DFT results

1. tetragonal SnIn₃Ag₁₂ (P4/mmm, No. 123): DFT-r2SCAN real part of the dielectric constant at a wavelength of 633 nm -20, imaginary part of the dielectric function at 633 nm 6.5
2. orthorhombic SnRhY (Pnma, No. 62): DFT-r2SCAN imaginary dielectric function ε_2 (interband only) at 0.5 eV 45, imaginary dielectric function ε_2 (interband only) at 0.75 eV 33, imaginary dielectric function ε_2 (interband only) at 1 eV 28, imaginary dielectric function ε_2 (interband only) at 1.25 eV 24, imaginary dielectric function ε_2 (interband only) at 1.5 eV 15, imaginary dielectric function ε_2 (interband only) at 2 eV 17
3. tetragonal MnY₂BaS₅ (I4/mcm, No. 140): DFT-r2SCAN electron effective mass in the ab plane 0.43 m_e, c-axis electron effective mass 1.5 m_e
4. cubic AlPtMnTi (F-43m, No. 216): DFT-HSE06 theoretical direct band gap 1.73 eV, theoretical band-gap energy (incl. SOC) 1.11 eV, theoretical smallest direct gap including spin–orbit coupling (SOC) 1.70 eV